Computed values

Compound; System; Method; Remark; Quadrupole coupling C_Q of ¹⁷O [MHz]
reduced-density amorphous InGaZnO₄ (ρ = 4.75 g cm⁻³); O atom (bonded to 1 In and 2 Zn at 1.89 to 2.07 Å), defect-free, melt-quenched sample 7; r2SCAN with semicore states; "such values missed their lab check; a learned potential made the glass; the sign means little, as η is near 1"; -3.12